LC-ωPBE gives a threefold-coordinated Ge atom with one dangling bond and three Ge neighbours, near the interface between GeO$_{2}$ and Ge(111) (0.9 Å into the Ge from interface 2, total charge 0, reaction: Ge• + H2 → Ge-H + H) (remark: one path at one site in one model; the released atom ends up bonded, not free; not checked against measurements) an energy of the initial state relative to the neutral dangling bond alone and H2 in the gas of 0.14 eV, an energy of the transition state relative to the neutral dangling bond alone and H2 in the gas of 1.41 eV and an energy of the final state relative to the neutral dangling bond alone and H2 in the gas of 0.61 eV.